Calculated properties

O-site N with added H close to the a-HfO2/a-InGaZn4O7 interface, 6.7 Å into the amorphous InGaZn4O7 from interface 1
functional: HSE06 hybrid DFT
remark: one site in one model; includes a wider rearrangement of the stack; the passivant doesn't stay bonded at the defect; its depth differs with its charge; not checked against measurements
H binding energy relative to interstitial H 5.8 Å into a-InGaZn4O7, positive if bound, EF at the VBM of a-InGaZn4O7: 0.46 eV
binding energy (positive if bound) relative to interstitial H 5.8 Å into the amorphous InGaZn4O7, Fermi level at mid-gap of amorphous InGaZn4O7: 0.49 eV